Calculated properties

Task: estimate the r²SCAN+U result for BiMn2O2(PO4) (Pnma).
Answer: dNN(P–O) 1.53 angstrom, dNN(Mn–O) 2.08 angstrom and dNN(Bi–O) 2.19 angstrom

Q: What does DFT (r2SCAN) give for Li2ZrTeO6 (R3) (at 300 K)?
A: The grain-interior phonon thermal conductivity parallel to a at 100 nm grain size is 4.9 W/(m·K), the intragrain lattice thermal conductivity along b for a grain size of 100 nm is 4.9 W/(m·K) and the c-axis lattice thermal conductivity of a single 100 nm grain is 5.5 W/(m·K).

Q: What does DFT (r2SCAN) give for palladium tin sulfide (PdSnS) (P213)?
A: The constant-volume specific heat (Cv, 298 K) is 0.271 J/(g K).

Task: estimate the DFT (r2SCAN) result for lanthanum zinc oxide (La2Zn2O5) (Pnma) (remark: without LO-TO splitting).
Answer: highest Γ-point phonon frequency 613 cm-1

Q: What does hybrid DFT (HSE06) give for europium iridium indium germanide (EuIr4In2Ge4) (I-42m)?
A: The high-frequency dielectric constant ε∞ is 19.1, the n is 4.37, the optical birefringence is 0.356, the sub-bandgap reflectance is 0.394 and the high-frequency polarizability α∞ is 43.0 Å³ per formula unit.

Task: estimate the r²SCAN+U+SOC result for zinc nickel oxide (Zn2Ni3O8) (C2/m) (remark: The undoped crystal's own electrons and holes change the coefficient by 10 μV/K or more up to 10¹⁹ per cm³ at 900 K, and the second set's often at heavier doping and lower temperature too. Those values hang on the gap, and on giving electrons and holes the same relaxation time. HSE06 gives these bands a gap of 2.32 eV).
Answer: number density of carriers of each sign without doping at 600 K 2.6e+16 per cm³ and number density of carriers of each sign without doping at 900 K 1.7e+18 per cm³

Task: estimate the DFT (r2SCAN) result for MgZn2N2 (P-3m1).
Answer: Fröhlich coupling constant αh 1.5 and electron polaron coupling constant α 0.51

Q: What does PBEsol+SOC give for magnesium platinum silicide (Mg2PtSi) (P63/mmc)?
A: The Drude plasma frequency in the a direction is 5.1 eV and the c-axis plasma frequency is 2.0 eV.

Q: What does r²SCAN+rVV10 give for BiBr3 (C2/m)?
A: The highest lattice vibrational frequency is 188 cm-1, the ωLO,max at Γ is 186 cm-1, the mean vibrational frequency is 89 cm-1, the ΘD from the first moment of the phonon DOS is 172 K, the max. phononic bandgap width is 0 cm-1 and the ZPE is 16.6 meV atom⁻¹.

Task: estimate the DFT (r2SCAN) result for NiTi3S6 (P-31c).
Answer: highest lattice vibrational frequency 404 cm-1, mean vibrational frequency 234 cm-1, ΘD from the first moment of the phonon DOS 449 K, max. phononic bandgap width 19 cm-1, ZPE 43.6 meV atom⁻¹ and constant-volume specific heat (Cv, 298 K) 0.563 J/(g K)

Q: What does r²SCAN+U give for betaI-Li2CoSiO4 (at 300 K)?
A: The grain-interior phonon thermal conductivity parallel to a at 100 nm grain size is 5.3 W/(m·K), the intragrain lattice thermal conductivity along b for a grain size of 100 nm is 5.8 W/(m·K) and the c-axis lattice thermal conductivity of a single 100 nm grain is 7.0 W/(m·K).

Task: estimate the r²SCAN+rVV10 result for Te2Se (P63mc).
Answer: dNN(Te–Se) 2.85 angstrom and NN Te–Te separation 3.01 angstrom